First-principles data

With GW (G0W0@r2SCAN), we obtain for MgCd3SeTe3 (R3m) a theoretical widest gap near the Fermi level of 1.700 eV and a theoretical gap between filled and empty levels of 1.700 eV.
With HSE06 hybrid DFT, we obtain for Ca3Ga3Si2TaO14 (P321) a theoretical widest gap near the Fermi level of 5.863 eV and a theoretical gap between filled and empty levels of 5.863 eV.
With DFT (PBEsol), we obtain for the $\mathrm{Cr_{Sn}}$ defect in cubic Sn$_3$PbBa$_4$O$_{12}$ (Im-3m) (1-in-6 replacement) a theoretical widest gap near the Fermi level of 0.381 eV and a theoretical gap between filled and empty levels of 0.000 eV.
Calculations on the $\mathrm{Al_{V}}$ defect in orthorhombic V$_2$O$_5$ (Pmmn) (1-in-8 replacement) with evGW0@r2SCAN yield a theoretical widest gap near the Fermi level of 2.711 eV and a theoretical gap between filled and empty levels of 2.711 eV. In the lab, V2O5 (Pmmn) shows a band gap of 2.17 eV (n-type, bulk oxide).
With DD-RSH-CAM, we obtain for the $\mathrm{V_{Zn}}^{×}$ defect in orthorhombic Ga$_2$ZnO$_4$ (Imma) (28 atoms/cell) a theoretical widest gap near the Fermi level of 1.743 eV, a theoretical gap between filled and empty levels of 1.119 eV, a net spin moment of the cell of 2 μB and a largest spin moment on one atom of 0.490 μB.
With HSE06 hybrid DFT, we obtain for triclinic Sn$_3$CdPb$_3$Te$_7$ (P1) a theoretical widest gap near the Fermi level of 0.611 eV and a theoretical gap between filled and empty levels of 0.611 eV.
With DSH, we obtain for the $\mathrm{In_{Fe}}$ defect (site 1 of 2) in monoclinic Fe$_2$K$_2$Rb$_4$O$_5$ (Cm) (1-in-4 replacement) (remark: doubtful) a theoretical widest gap near the Fermi level of 1.400 eV.
Calculations on the $\mathrm{Nb_{Cd}}$ defect in cinnabar-type CdTe (1-in-12 replacement) with HSE06 hybrid DFT (remark: doubtful: the moment doesn't fit the electron count, so bands are partly filled on this k-mesh) yield a theoretical widest gap near the Fermi level of 0.594 eV, a theoretical gap between filled and empty levels of 0.000 eV, a net spin moment of the cell of 1.75 μB and a largest spin moment on one atom of 1.317 μB. In the lab, undoped CdTe (F-43m) shows a band gap of 1.5 eV (bulk).
Calculations on monoclinic Ga$_2$Ag$_2$S$_3$Te (C2) with HSE06 hybrid DFT yield a theoretical widest gap near the Fermi level of 1.931 eV and a theoretical gap between filled and empty levels of 1.931 eV.
Calculations on Cd6ZnS7 (F222) with DD-RSH-CAM yield a theoretical widest gap near the Fermi level of 2.717 eV and a theoretical gap between filled and empty levels of 2.717 eV.
With DD-r2SCANH, we obtain for BaSr2GaO4F (I4/mcm) a theoretical widest gap near the Fermi level of 7.310 eV and a theoretical gap between filled and empty levels of 7.310 eV.
Calculations on a neutral Se-on-Te antisite (site 5 of 5) in a sheet of In2Ga4Te5Se (36-atom cell) with HSE06 hybrid DFT yield a theoretical widest gap near the Fermi level of 2.178 eV and a theoretical gap between filled and empty levels of 2.178 eV.